Computed values

Task: estimate the DFT (PBEsol) result for CdF6SrZn [P312] (+1% isotropic strain within the (0001) plane).
Answer: lowest Γ-point phonon frequency excluding acoustic modes (imaginary reported as negative) 62.56 cm⁻¹, mean high-frequency relative permittivity 2.352, static refractive index n(0) averaged over directions 1.534 and birefringence Δn (n_e − n_o) -0.051

Task: estimate the DFT (PBEsol) result for PbGe2S6 [Fdd2] (remark: without LO-TO splitting).
Answer: ω_max(Γ) 418 cm⁻¹

Q: What does HSE06 hybrid DFT give for orthorhombic copper metagermanate (remark: not the ground state)?
A: The magnetic moment is 0.20 μB per atom.

Q: What does r2SCAN meta-GGA give for Ba2LiO4Sc [P4/mmm]?
A: The lowest Γ-point phonon frequency excluding acoustic modes (imaginary reported as negative) is 72.42 cm⁻¹, the mean high-frequency relative permittivity is 3.932, the static refractive index n(0) averaged over directions is 1.983 and the birefringence Δn (n_e − n_o) is -0.114.

Q: What does MACE-MPA-0 (machine-learned potential) give for Al2As3Ga [R3]?
A: The highest zone-center phonon frequency of the computed cell is 326.4 cm⁻¹.

Task: estimate the DFT (PBEsol) result for BiHf2Nb [P4/mmm].
Answer: lowest Γ-point phonon frequency excluding acoustic modes (imaginary reported as negative) 94.78 cm⁻¹

Q: What does HSE06+D3(BJ) give for SeTeW [Pm]?
A: The calculated band gap is 1.22 eV.

Task: estimate the HSE06 hybrid DFT result for AuGaIn2O6 [P-1].
Answer: calculated lowest direct bandgap 3.484 eV, Voigt–Reuss–Hill shear modulus 70.00 GPa, VRH Young's modulus 185.4 GPa, ν_H 0.324, polycrystalline longitudinal sound velocity 5.611 km s⁻¹ and transverse wave speed c_T in a polycrystalline solid 2.862 km s⁻¹

Task: estimate the DFT-LDA result for CdCs2HgSb2 [P-6m2] (at the lattice parameters of Rb2CdHgSb2).
Answer: density of electronic states g(E) within roughly 0.2 eV on either side of the Fermi level 0.051 states/eV per atom

Q: What does N12 give for HgTe2Zn [I-42d] (at 1.5 GPa) (remark: without LO-TO splitting)?
A: The ω_max(Γ) is 190 cm⁻¹.

Task: estimate the HSE06 hybrid DFT result for Mo2SSe7Sn2 [P3m1].
Answer: density of electronic states g(E) within roughly 0.4 eV on either side of the Fermi level 0.124 states/eV per atom

Task: estimate the DFT (PBEsol) result for In5GaP4Sb2 [C222] (+0.5% uniaxial strain along [010]).
Answer: lowest Γ-point phonon frequency excluding acoustic modes (imaginary reported as negative) 42.56 cm⁻¹